Pr2Co15Al2 (R-3m) / r²SCAN / B0 145 GPa
LiPbInO4 (Imma) / r²SCAN+rVV10 / calculated energy gap 1.66 eV
GdHg2Sn (#225) / r²SCAN / mass density 11.36 g/cm³ / energy relative to competing phases 112 meV per atom / E_coh per atom 2.38 eV/atom / total DOS at the Fermi energy 0.49 per eV per atom
Ni47RhGe16 (#139) / r²SCAN (remark: the magnetic order is undecided) / net magnetization 0.05 μB/atom
lanthanum lutetium oxide (#62), substitutional F impurity at the O site / the study of a defect in HSE06 (in r²SCAN+rVV10's lattice) / HSE06 acceptor ionisation energy of the defect, measured from the top of the valence band 5.34 eV / depth of the deepest CTL from the closest band edge (HSE06 hybrid functional) 1.07 eV / dopant donor level below the CBM (HSE06) 1.07 eV
MgHgZn2S4 (I-4) / r²SCAN / mass density 4.62 g/cm³ / energy relative to competing phases 23 meV per atom / E_coh per atom 3.05 eV/atom
FeNi7 (#225), double counting: fixed, kelvin: 600 / r²SCAN+DMFT at 600 K with a fixed double counting / minimum of the magnetic-ion character at the VBM and at the CBM (DMFT, 0 if gapless or if the gap is set by a wide band) 0.00 %
CaTiGeO5 (#15) / r²SCAN / mass density 4.13 g/cm³ / energy relative to competing phases -16 meV per atom / E_coh per atom 5.97 eV/atom
Nb2GaC MAX phase (P63/mmc), dilute Cr solute / r²SCAN / chromium heat of solution 0.65 eV / solution energy of Cr at the solubility limit 0.70 eV / volume change per Cr solute atom -1.9 Å^3
Fe9Ga7O24 (#1) / r²SCAN+U / maximum magnetic moment on an individual atom 3.92 μB / saturation magnetization 0.00 T / FM stabilisation energy against the most favourable competing order -141 meV per magnetic atom
C14 YOs2 (#194), (0001)-oriented surface / r²SCAN+rVV10 / surface formation energy 2.54 J m-2
FeCo3Ge (#166), (10-17)-oriented surface / r²SCAN / surface formation energy 2.09 J m-2
MnNi4 (#87) / r²SCAN+rVV10 / elongation of the equilibrium crystal shape 1.01 / flatness of the equilibrium crystal shape 1 / weighted surface energy of the Wulff shape 2.50 J m-2 / 5 nm particle formation energy 0.107 eV/atom / Wadell sphericity of the Wulff polyhedron 0.95
MnFeSi2 (#4), (010)-oriented surface / RPBE / Ead of N using RPBE 0.03 eV
Hf3Zn11 (#71) / r²SCAN / net magnetization 0.00 μB/atom
Ag2HgSe2 (#12) / optB86b-vdW / net magnetization 0.00 μB/atom
SrCaSmBiO6 (#2) / r²SCAN+rVV10 / formation energy per atom -2.67 eV/atom
gallium sesquiselenide (#164), (0001)-oriented surface / r²SCAN+rVV10 / electron work function 6.12 eV
TiTaN (#129) / r²SCAN / weighted surface energy of the Wulff shape 2.13 J m-2 / Wulff area fraction of the main facet family 38 % / flatness of the equilibrium crystal shape 1.083 / elongation of the equilibrium crystal shape 1 / Wadell sphericity of the Wulff polyhedron 0.87 / 5 nm particle formation energy -1.017 eV/atom
Sc3Si (P42/n) / r²SCAN / elongation of the equilibrium crystal shape 1.08 / flatness of the equilibrium crystal shape 1 / Wulff area fraction of the main facet family 22 % / weighted surface energy of the Wulff shape 1.384 J m-2 / 5 nm particle formation energy -0.272 eV/atom / Wadell sphericity of the Wulff polyhedron 0.96
MgTiF6 (Fm-3m), no spin / PBE0 / calculated energy gap 7.74 eV
CuAu-I ordered In0.5Ga0.5As (#115) / HSE / calculated energy gap 0.71 eV; vs measured: In0.5Ga0.5As (alloy): band gap = 0.8 eV (polycrystal, 100 K, direct, n = 5e16 to 2.5e18 cm-3, photoconductivity)
MgRuGa2 (#63) / r²SCAN / modulus of rigidity 48 GPa / E-modulus 123 GPa
YSc2O4 (Cmcm), (131) surface / r²SCAN+rVV10 / surface formation energy 1.49 J m-2
ZrFe6Sn6 (#191) / r²SCAN / net magnetization 0.00 μB/atom
YMg16Al12 (#217), (411)-oriented surface / r²SCAN / surface formation energy 0.83 J m-2
Li4Ti5V3O16 (#8) / r²SCAN+U / maximum magnetic moment on an individual atom 1.86 μB / saturation magnetization 0.00 T / FM stabilisation energy against the most favourable competing order -2 meV per magnetic atom
Bi4As2S3 (P-3m1) / r²SCAN+rVV10 / net magnetization 0.00 μB/atom
chalcopyrite CdSiSb2 / r²SCAN+rVV10 / B0 54 GPa
LiMgN (Pnma) / HSE / net magnetization 0.00 μB/atom
beta′-MoO3 (P21/c) / r²SCAN+U / surface oxygen vacancy formation energy 2.75 eV
Fe3SnGe (#166) / r²SCAN / formation energy per atom 0.01 eV/atom